Calculated properties

When Ti<sub>2</sub>ZnSn in Pmmm, no. 47 (pressurized to 3 GPa) is calculated with PET-OMat-S (machine-learned potential), the volume per atom is 17 Å³ per atom.
We ran PBEsol0 on ScPb<sub>2</sub>TaO<sub>6</sub> in Amm2, no. 38 (-1% [001] uniaxial strain) and found that its computed energy gap is 4.5 eV.
When CaCu5-type LaCo5 in P6/mmm (+0.8% biaxial strain in the (11-20) plane) is calculated with DFT (PBEsol), the out-of-plane strain ε<sub>⊥</sub> for the (11-20) orientation is -1.099 %.
When rock salt lead selenide ((001)-plane biaxial strain: -0.8%) is calculated with r2SCAN meta-GGA, the directionally averaged hole effective mass (harmonic mean) is 0.129 m0, the E<sub>strain</sub> is 1.737 meV atom⁻¹ and the half-trace of the in-plane stress tensor (compression negative) is -1.164 GPa. As measured, unstrained PbSe (Fm-3m) has a hole mass of 0.34 m_e (weighted average).
We ran PET-OMat-S (machine-learned potential) on face-centered cubic zirconium and found that its shear modulus (VRH average) is 27.15 GPa, its E<sub>VRH</sub> is 73.46 GPa, its c<sub>11</sub> is 105.7 GPa, its c<sub>12</sub> is 71.87 GPa, its c<sub>44</sub> is 37.25 GPa and its Poisson's ratio (Voigt–Reuss–Hill average) is 0.353. In the lab, Zr (P63/mmc) shows a shear modulus of 35.2 GPa (298 K) and a Young's modulus of 96.5 GPa (297 K, crystal bar). In the lab, Zr (α, hcp, P63/mmc) shows a Poisson's ratio of 0.33 (polycrystal).
When Pd<sub>4</sub>GeSi<sub>3</sub> in Pm, no. 6 (+3.6% biaxial (001) strain at constant perpendicular cell length) is calculated with WC, the DOS within ~0.2 eV of E<sub>F</sub> is 0.248 states/eV per atom.
When K2Sn2AsSb in P3m1 (+1% uniaxial strain along [1-100]) is calculated with PET-OMAD-S+D3(BJ) (machine-learned potential), the E<sub>strain</sub> is 0.347 meV atom⁻¹ and the uniaxial normal stress (compression negative) is 0.364 GPa.
We ran DFT (PBEsol) on NaCoZr<sub>2</sub>F<sub>11</sub> in C2/m, no. 12 (+2% axial strain along [010] at fixed cross-section) and found that its largest single-site spin moment (m<sub>max</sub>) is 2.563 μ_B and its uniaxial normal stress (compression negative) is 2.609 GPa.